Calculated properties

According to r²SCAN+rVV10, the ligand transfer O* + Hacac → O-H* + acac*, which hands acac to a top Sc atom (originally bonded to 5 O) on bare bixbyite Sc2O3(111) (1.67 nm² cell) has a r(O-Sc) at the TS, bond formed of 2.46 Å, a r(H-O) at the TS, bond formed of 1.51 Å, an interatomic H-O distance in the activated complex (bond cleaved by the reaction) of 1.07 Å and a lower limit of the imaginary vibrational frequency at the transition state of 421 cm⁻¹.